Simulation summary

Formula & Space group & Case & Theory & Remark & Result \\
\hline
bare monoclinic HfO2(-111) & - & one impact of a neutral 25 eV He atom, incident along the normal, on a line that passes 0.80 Å from O 1.2 Å below the top and 1.59 Å from Hf 1.2 Å below the top, slab at 0 K, at the moment of the greatest force on the projectile & r2SCAN+rVV10 on r2SCAN geometries & not checked against measurements; one trajectory, not a mean & PE vs. resting slab + distant projectile 16.05 eV \\
amorphous In-Ga-Zn-O (In:Ga:Zn = 1:2:1) & - & O atom (bonded to 2 In, 1 Ga and 1 Zn; to 1 In, 1 Ga and 1 Zn without the defect; 3.05 Å from the defect) at an O vacancy holding one H (charge -1; as H on metal; the missing O was bonded to 2 In and 1 Ga; nearest metals Zn at 1.6 Å, Ga at 1.7 Å, In at 2.3 Å, In at 2.5 Å and In at 3.7 Å) & DFT-r2SCAN & not checked against measurements; a learned potential made the glass; metals trap two of the electrons, and in HSE06 such forms are almost never as stable as charge +1; without the cell's charged background, about 0.2 eV higher per unit of positive charge; with the core hole its sign may differ & ΔE$_{B}$(O 1s, initial state) with respect to the pristine-film O average 0.28 eV; O 1s BE shift (initial state only, same atom, defective minus pristine) 0.43 eV \\
interfacial Na in the Cu(111)/Si$_{3}$N$_{4}$(0001) coincidence interface (beta polymorph of Si$_{3}$N$_{4}$) & - & substituting for Cu 0.7 Å from the interface plane, one solute atom per 0.50 nm², matched at 9:1 surface cells, rotated by 0°, Si3N4 strained by -0.3% and -0.3% & DFT-r2SCAN & not checked against measurements; an idealized interface, with no sites tried inside the Si3N4 & E$_{seg}$ relative to a substitutional site in bulk Cu (negative if bound) -0.36 eV \\
bixbyite scandia & - & Zr–H complex (Zr$_\text{Sc}$–H$_\text{i}$), charge 0, C1 symmetry, local vibrational mode: the 3rd highest of 3 & DFT-r2SCAN & - & fraction of the mode's kinetic energy localized on the defect's H atom 0.84; modal KE fraction (O neighbour, 2.45 Å from defect H) 0.03; modal KE fraction (O neighbour, 2.31 Å from defect H) 0.02; modal KE fraction (O neighbour, 2.30 Å from defect H) 0.02; modal KE fraction (O neighbour, 2.29 Å from defect H) 0.02; angular deviation from ⟨111⟩ of the motion of the hydrogen atom in the defect 6 ° \\
amorphous Ga-Zn-O with Ga:Zn = 5:1 & - & O atom (bonded to 2 Ga and 1 Zn; 2.55 Å from the defect) at an O vacancy (charge 0; the missing O was bonded to 2 Ga and 1 Zn; nearest metals Ga at 1.2 Å, Ga at 1.6 Å, Zn at 2.5 Å, Ga at 3.1 Å and Ga at 3.3 Å) & DFT-r2SCAN & not checked against measurements; a learned potential made the glass; with the core hole its sign may differ & ΔE$_{B}$(O 1s, initial state) with respect to the pristine-film O average -0.10 eV; O 1s BE shift (initial state only, same atom, defective minus pristine) 0.14 eV \\
amorphous In-Ga oxide (In:Ga = 1:1) & - & O vacancy holding one H (charge 0; as H on metal; the missing O was bonded to 1 In and 2 Ga; nearest metals In at 2.1 Å, Ga at 2.1 Å, Ga at 2.2 Å, Ga at 3.1 Å and In at 3.4 Å) & DFT-HSE06 & not checked against measurements; a learned potential made the glass; a separate and much higher structure than the next lower charge's & energy relative to the average of the two neighboring charge states (positive if this form is never stable) 2.02 eV \\
the reaction SiFN(CH3)2* → SiN(CH3)2* + F* on Ni/Si-terminated NiSi(010) (axes b < a < c) & - & - & harmonic transition-state theory on r2SCAN+rVV10//rev-vdW-DF2 & the same calculation in rev-vdW-DF2 missed its lab check on barriers & log10 of the forward rate constant in s⁻¹ at 200 °C 2.6; log10 of the forward rate constant in s⁻¹ at 300 °C 4.7; log10 of the forward rate constant in s⁻¹ at 400 °C 6.1; common logarithm of the rate constant of the back reaction in s⁻¹ per site, at 300 °C and unit coverages 5.0 \\
a single W adatom on W(110) with Cr in a quarter of its top layer & - & - & DFT-PBEsol & the added element's arrangement is assumed & minimum adatom–Cr distance in the ground-state adsorption geometry 2.25 Å; height h at the preferred adsorption site, above the top atom of the clean surface 1.67 Å; net atomic charge from Bader analysis at the most stable site -0.20 e; adatom local spin magnetic moment, magnitude, by Hirshfeld analysis at the energetically most favorable site 0.00 μB \\
Si–N bond cleavage in SiF$_{3}$-N(SiH$_{3}$)$_{2}$ (silicon nitride cluster model) via acid hydrolysis with aqueous H$_{3}$O⁺ & - & 2 further explicit waters, etchant at 1 mol/L, associative path & ωB97M-V/SMD//B3LYP-D4 & this method missed its lab check & free energy of the pre-reaction complex with respect to the isolated reactants at 25 °C 35.6 kJ mol⁻¹; Gibbs energy of activation Δ‡G for TS1 measured from the isolated reactants (formation of the Si-O bond, 25 °C) 61.5 kJ mol⁻¹; ΔG(INT1, adduct) at 25 °C relative to separated reactants 59.7 kJ mol⁻¹; G$_{rel}$ of the 2nd TS (H transfer, 25 °C, reference: reactants at infinite separation) 74.1 kJ mol⁻¹; free energy of intermediate 2 (an adduct) with respect to the isolated reactants at 25 °C 40.4 kJ mol⁻¹; ΔG(INT3, adduct) vs. separated reactants at 25 °C 32.1 kJ mol⁻¹ \\
unpassivated (110) face of rutile-structured GeO$_{2}$ & - & ordered monolayer of the thiol C18H38S (R-SH → RS* + H*, R = octadecyl, H* on a surface anion), 2.8 molecules per nm², 1 per cell & rev-vdW-DF2 & not checked against measurements; sensitive to the slab's thickness & ΔE$_{rxn}$ per molecule (vs uncoated surface + gas, negative if favourable) -2.91 eV; monolayer formation energy per unit area from the uncoated surface and the gas (negative if favourable) -8.2 eV/nm² \\
an As vacancy near the interface of pseudomorphic Al0.25Ga0.75As on GaAs(001) & - & 5.0 Å into the Al0.25Ga0.75As from interface 1, at a site bonded to 1 Al + 3 Ga & TASK & one site in one model; the defect moves or rebonds away from this site; includes a wider rearrangement of the stack; not converged with the cell's size; the same calculation in HSE06 missed its lab check & -1/-3 trap level above the GaAs valence band edge 0.93 eV \\
amorphous In-Ga-O with In:Ga = 2:1 & - & O atom (neighbours Ga at 1.91 Å (which has 4 O), In at 2.12 Å (5 O), In at 2.21 Å (5 O), In at 2.31 Å (6 O); 2.32 Å from the defect) at an O vacancy (charge 0; the missing O was bonded to 4 In; nearest metals In at 1.7 Å, In at 1.9 Å, In at 2.3 Å, In at 2.4 Å and Ga at 3.5 Å), 1 eV broadening, energy scale calibrated to ZnO's measured peak & LAK with a full core hole on r2SCAN geometries & such values missed their lab check; a learned potential made the glass; it may ionize in a larger cell & O K-edge onset energy (σ = 0.25 Mb) 531.52 eV; O K-edge XAS intensity-weighted average energy (IWAE, 528–548 eV) 538.59 eV; energy position of peak 1 of 3 in the O K-edge X-ray absorption near-edge structure 534.4 eV; energy position of oxygen K-edge XANES peak 2 of 3 537.8 eV; O K-edge absorption peak energy (3rd of 3 peaks) 539.9 eV \\
Sn at the Σ7 (0001) twist GB in hcp Ru & - & substituting on the most open Ru site, one solute atom per 1.33 nm² & DFT-r2SCAN & this method missed its lab check & E$_{seg}$ relative to a substitutional site in bulk Ru (negative if bound) -0.71 eV \\
amorphous In-Ga-Zn-O (In:Ga:Zn = 1:1:2) & - & Ga atom (bonded to 4 O; 3.39 Å from the defect) at interstitial H (charge -1; as H on metal; nearest metals Zn at 1.7 Å, In at 2.0 Å, In at 2.8 Å, Zn at 3.1 Å and Ga at 3.4 Å) & LAK on r2SCAN geometries & such values missed their lab check; a learned potential made the glass; usually not the lowest form at this charge; the sign means little, as η is near 1 & ⁷¹Ga quadrupolar coupling constant C_Q 10.4 MHz \\
amorphous Ga-Zn-O with Ga:Zn = 1:5 & - & O atom (bonded to 4 Zn; 3.33 Å from the defect) at an O vacancy holding one H (charge -1; as H on metal; the missing O was bonded to 4 Zn; nearest metals Zn at 1.6 Å, Zn at 1.8 Å, Zn at 1.8 Å, Zn at 2.5 Å and Zn at 3.4 Å) & LAK on r2SCAN geometries & such values missed their lab check; a learned potential made the glass; metals trap two of the electrons, and in HSE06 such forms are almost never as stable as charge +1 & C_Q(¹⁷O) 1.74 MHz \\
N3 Nb4 & I4/mmm & F at a vacancy trap on the N sublattice, the lowest of the inequivalent N sites, F next to 6 Nb & RPBE on rescaled r2SCAN geometries & not checked against measurements; the lowest interstitial has a host atom off its site, which may take a high barrier to reach & ZPE-uncorrected E$_{bind}$(F_i–vacancy) with attraction taken as positive 0.85 eV; energy released when the vacancy captures an interstitial F atom (positive if exothermic, with r²SCAN zero-point correction) 0.85 eV \\